DFT (r2SCAN) run on NaMg6AlGe3O13(OH)F [P-1, triclinic] finished: shear modulus = 25 GPa, Young's modulus = 64 GPa
DFT (r2SCAN) run on ScNi3Cu2 [Cmmm, orthorhombic] finished: shear modulus = 73 GPa, Young's modulus = 191 GPa
DFT-PBEsol run on hafnium nitride [P6_3/mmc, hexagonal] finished: shear modulus = 173 GPa, Young's modulus = 431 GPa [experiment: HfN (cubic, Fm-3m): shear modulus = 202 GPa; HfN (rock salt, Fm-3m): Young's modulus = 498 GPa (orientation average from single-crystal elastic constants)]
DFT (r2SCAN) run on Ni2BeSi2 [P-3m1] finished: shear modulus = 107 GPa, Young's modulus = 270 GPa